ZnCdLa₂As₂O₂ in P-4m2, neutral arsenic vacancy (V(As)), 32-atom host supercell, chemical potentials taken from the elemental phases | HSE (remark: doubtful: it includes the strain energy of another functional's geometry) | ΔEf: 1.81 eV
Nb₃NaO₈ in Pmmn, tantalum at the niobium position (Ta(Nb)) (4-fold site), 1 of 12 replaced | HSE | calculated largest eigenvalue gap in the neighborhood of the Fermi level: 4.135 eV | calculated gap between the highest occupied and lowest unoccupied levels: 4.135 eV
NiCo₂Nb in R-3m, (0001) facet, 18.5 Å thick film | r²SCAN | DOS within ~0.2 eV of EF: 0.575 states/eV per atom | spin polarisation of the electronic states near the Fermi level: -47.56 % | largest local magnetic moment (spin contribution): 1.330 Bohr magnetons
MgSc3Ni2 in P4/mmm, (110) surface, 4.4 Å film | PBEsol+DMFT | calculated energy band gap: 0.00 eV
hexagonal Ge2Bi2Te5 in P-3m1, neutral Te vacancy (next to 3 Ge), 36-atom cell | HISS+SOC | calculated gap between the highest occupied and lowest unoccupied levels: 0.133 eV
AuZr₂Hf in P4/mmm | SevenNet-l3i5 (machine-learned potential) | average volume per atom: 21.5 A^3/atom
Al₂BaGe₂ in Fmmm | GGA-PBEsol | K0: 50 GPa
CuMgP in P6₃/mmc | HSE | DOS within ~0.4 eV of EF: 0.034 states/eV per atom | Hill-averaged shear modulus GH: 29.06 GPa | VRH Young's modulus: 78.56 GPa | C11: 185.9 GPa | C12: 115.7 GPa | C13: 35.83 GPa
Bi₂AgO₃F in P2₁/m | SevenNet-l3i5+D3(BJ) (machine-learned potential) | K0: 56 GPa
CsKZn2As2 in P-3m1 | GGA-PBEsol | average volume per atom: 27.8 A^3/atom
Ni₂PtMnN in P4/mmm, chromium at the manganese position (Cr(Mn)), 1 of 8 replaced | HISS | largest local magnetic moment (spin contribution): 3.782 Bohr magnetons
Sn₂Ge₄SeTe₅ in P1, neutral tellurium vacancy (V(Te)) (site 3 of 5), simulation box of 24 atoms | r²SCAN | calculated gap between the highest occupied and lowest unoccupied levels: 0.000 eV